| Formula | Space group | Functional | Remark | Result |
|---|---|---|---|---|
| Ga2Hf4N | P4/mmm | DFT-r2SCAN | - | incompressibility 137 GPa |
| ZnS(110) [F-43m] on a Cu3TaS4(110) [P-43m] substrate | - | r²SCAN+rVV10 | - | work of separation 0.803 J/m^2; shortest interfacial contact distance 2.19 Å; interfacial dipole 0.285 eV |
| AlB8C2Sc5W2 | P-6m2 | r²SCAN+rVV10 | - | average volume per atom 10.9 Å^3/atom |
| BiOCl(001) [P4/nmm] on a Sm2O2S(01-11) [P-3m1] substrate | - | r²SCAN+rVV10 | - | work of separation 0.449 J/m^2; shortest interfacial contact distance 3.00 Å; interfacial dipole -0.119 eV |
| ZrO2(101) [P4_2/nmc] on a WS2(0001) [P6_3/mmc] substrate | - | r²SCAN+rVV10 | - | work of separation 0.349 J/m^2; shortest interfacial contact distance 2.91 Å; interfacial dipole 0.0139 eV |
| ZnPdF6(01-12) [R-3]/Al2O3(01-12) [R-3c] interface | - | r²SCAN+rVV10 with HSE06 band edges | - | valence-band edge of ZnPdF6 above that of Al2O3 -0.599 eV; conduction-band edge of ZnPdF6 above that of Al2O3 -4.89 eV |
| ML PtSe2 contacted by Tl(0001) | - | r²SCAN+rVV10 | - | rigid work of separation 0.581 J/m^2; vertical distance between the monolayer and the surface 2.91 Å; WF of the contact 3.63 eV; change in E_vac after adding the 2D layer 1.02 eV |
| Fd-3m La2Hf2O7(110) on Pnma MoO3(100) | - | r²SCAN+rVV10 | - | work of separation 0.304 J/m^2; shortest interfacial contact distance 2.35 Å; interfacial dipole -0.868 eV |
| La2BiO2(101) [I4/mmm] on a BaO(100) [Fm-3m] substrate | - | r²SCAN+rVV10 | this method failed a lab check: work of separation | work of separation 0.842 J/m^2 |
| LaCuO2(01-12) [R-3m] on a Si(100) [Fd-3m] substrate | - | r²SCAN+rVV10 | - | shortest interfacial contact distance 1.72 Å |
| CuAl(001) [C2/m] on a RbBr(110) [Fm-3m] substrate | - | r²SCAN+rVV10 | - | shortest interfacial contact distance 2.52 Å; interfacial dipole 1.59 eV |
| I4/mmm Pt2Si(112) on Pm-3m BaSnO3(110), fit 3 | - | r²SCAN+rVV10 | this method failed a lab check: work of separation | work of separation 1.70 J/m^2 |